Computed values

defect chalcopyrite zinc selenogallate, strained +2.25% in shear between [110] and [001] by optB88-vdW → calculated band gap 1.23 eV; vs measured: unstrained ZnGa2Se4 (defect chalcopyrite, I-4): band gap 2.2 eV (298 K, approximate)
CaCo2Zn9 (P6/mmm, no. 191), (0001) in-plane biaxial strain of -3.6%, no out-of-plane cell relaxation by PBEsol → energy relative to the unstrained cell 34.38 meV/atom, mean in-plane stress, positive in tension -11.03 GPa